{"compound": "dissociative ionization of gaseous Sr(O2CH) by electron impact yielding Sr⁺ + O2CH + 2 e⁻", "method": "r2SCAN-D4//ωB97X-D3(BJ)", "remark": "not checked against measurements", "0 K thermochemical limit for the reaction [eV]": 10.22}
{"compound": "gas-phase ion-pair formation e⁻ + Nb(NtBu)Cl3 → Nb(NtBu)Cl2⁺ + Cl⁻ + e⁻", "method": "PBE0-D3(BJ)//ωB97X-D3(BJ)", "remark": "not checked against measurements", "0 K thermochemical limit for the reaction [eV]": 8.58}
{"compound": "MgF⁺ + OH + 2e⁻ channel in electron ionization of gas-phase MgF(OH)", "method": "r2SCAN-D4//ωB97X-D3(BJ)", "remark": "not checked against measurements", "0 K thermochemical limit for the reaction [eV]": 12.33}
{"compound": "loss of F⁻ from W(CF3)F5 on gas-phase electron attachment to leave neutral W(CF3)F4", "method": "ωB97M-V//ωB97X-D3(BJ)", "remark": "not checked against measurements", "0 K thermochemical limit for the reaction [eV]": 0.96}
{"compound": "gas-phase dissociative ionization e⁻ + PH2(OMe) → PH(OMe) + H⁺ + 2 e⁻", "method": "r2SCAN-D4//ωB97X-D3(BJ)", "remark": "not checked against measurements", "0 K thermochemical limit for the reaction [eV]": 16.75}
{"compound": "gas-phase ion-pair formation e⁻ + Si(iPr)Cl2 → SiCl2⁻ + iPr⁺ + e⁻", "method": "CCSD(T)//ωB97X-D3(BJ)", "remark": "not checked against measurements", "0 K thermochemical limit for the reaction [eV]": 8.02}
{"compound": "the gas-phase dissociative ionization e⁻ + SbH2(SH) → SbH(SH) + H⁺ + 2 e⁻", "method": "B2GP-PLYP-D3(BJ)//ωB97X-D3(BJ)", "remark": "not checked against measurements", "0 K thermochemical limit for the reaction [eV]": 16.15}
{"compound": "loss of F⁻ from WF(NH2) on gas-phase electron attachment to leave neutral W(NH2)", "method": "PBE0-D3(BJ)//ωB97X-D3(BJ)", "remark": "not checked against measurements; a ground state's spin is unsure", "0 K thermochemical limit for the reaction [eV]": 2.74}
{"compound": "dipolar dissociation (DD) channel e⁻ + LaBr2(NH2) → Br⁻ + [LaBr(NH2)]⁺ + e⁻ (gas phase)", "method": "r2SCAN-D4//ωB97X-D3(BJ)", "remark": "not checked against measurements", "0 K thermochemical limit for the reaction [eV]": 6.78}
{"compound": "gas-phase dissociative electron attachment e⁻ + GeHEt3 → GeEt3 + H⁻", "method": "r2SCAN-D4//ωB97X-D3(BJ)", "remark": "not checked against measurements", "0 K thermochemical limit for the reaction [eV]": 2.81}
{"compound": "the gas-phase dissociative ionization e⁻ + ZnH(CF3) → Zn(CF3) + H⁺ + 2 e⁻", "method": "CCSD(T)//ωB97X-D3(BJ)", "remark": "not checked against measurements", "0 K thermochemical limit for the reaction [eV]": 17.00}
{"compound": "loss of Br⁻ from GeOBr2 on gas-phase electron attachment to leave neutral GeOBr", "method": "B2GP-PLYP-D3(BJ)//ωB97X-D3(BJ)", "remark": "not checked against measurements", "0 K thermochemical limit for the reaction [eV]": -0.30}
{"compound": "loss of H⁻ from ZrH2Cl on gas-phase electron attachment to leave neutral ZrHCl", "method": "PBE0-D3(BJ)//ωB97X-D3(BJ)", "remark": "not checked against measurements; a structure keeps a stray imaginary mode", "0 K thermochemical limit for the reaction [eV]": 2.38}
{"compound": "the gas-phase ion-pair formation e⁻ + SiCl2(NH2)2 → SiCl(NH2)2⁺ + Cl⁻ + e⁻", "method": "r2SCAN-D4//ωB97X-D3(BJ)", "remark": "not checked against measurements", "0 K thermochemical limit for the reaction [eV]": 7.53}
{"compound": "gas-phase ion-pair formation e⁻ + n-C3F7OCF=CF2 → CF2CFOCF2CF2⁺ (rearranged) + CF3⁻ + e⁻", "system": "parent molecule: perfluoro(propyl vinyl ether)", "method": "r2SCAN-D4//ωB97X-D3(BJ)", "remark": "not checked against measurements", "0 K thermochemical limit for the reaction [eV]": 10.19}
{"compound": "dissociative electron ionisation of isolated SiH2(NH2)2 (products: SiH2(NH2), NH2⁺, 2 e⁻)", "method": "B2GP-PLYP-D3(BJ)//ωB97X-D3(BJ)", "remark": "not checked against measurements", "0 K thermochemical limit for the reaction [eV]": 15.59}
{"compound": "dipolar dissociation (DD) channel e⁻ + SeHF → H⁻ + [SeF]⁺ + e⁻ (gas phase)", "method": "PBE0-D3(BJ)//ωB97X-D3(BJ)", "remark": "not checked against measurements", "0 K thermochemical limit for the reaction [eV]": 12.17}
{"compound": "the gas-phase dissociative ionization e⁻ + Ru(MeCp)2 → Ru(MeCp)⁺ + MeCp + 2 e⁻", "method": "ωB97M-V//ωB97X-D3(BJ)", "remark": "not checked against measurements", "0 K thermochemical limit for the reaction [eV]": 11.41}
{"compound": "gas-phase dissociative electron attachment e⁻ + Mn(EtCp) → Mn + EtCp⁻", "method": "CCSD(T)//ωB97X-D3(BJ)", "remark": "not checked against measurements", "0 K thermochemical limit for the reaction [eV]": 0.77}
{"compound": "gas-phase ion-pair formation e⁻ + AlCl2(Me-amd) → AlCl(Me-amd)⁺ + Cl⁻ + e⁻", "system": "Me-amd: N,N'-dimethylacetamidinato", "method": "B2GP-PLYP-D3(BJ)//ωB97X-D3(BJ)", "remark": "not checked against measurements", "0 K thermochemical limit for the reaction [eV]": 7.30}
{"compound": "the gas-phase ion-pair formation e⁻ + GaCl(NH3) → GaCl⁻ + NH3⁺ + e⁻", "method": "r2SCAN-D4//ωB97X-D3(BJ)", "remark": "not checked against measurements", "0 K thermochemical limit for the reaction [eV]": 10.04}
{"compound": "gas-phase electron-impact dissociative ionization SiCl(OH)2 + e⁻ → Cl⁺ + Si(OH)2 + 2e⁻", "method": "ωB97M-V//ωB97X-D3(BJ)", "remark": "not checked against measurements", "0 K thermochemical limit for the reaction [eV]": 15.56}
{"compound": "gas-phase ion-pair formation e⁻ + HNEtMe → CH3NHCHCH3⁺ + H⁻ + e⁻", "system": "parent molecule: ethylmethylamine", "method": "PBE0-D3(BJ)//ωB97X-D3(BJ)", "remark": "not checked against measurements", "0 K thermochemical limit for the reaction [eV]": 8.46}
{"compound": "the gas-phase dissociative electron attachment e⁻ + ZnMe(NHtBu) → ZnMe + NHtBu⁻", "method": "B2GP-PLYP-D3(BJ)//ωB97X-D3(BJ)", "remark": "not checked against measurements", "0 K thermochemical limit for the reaction [eV]": 2.66}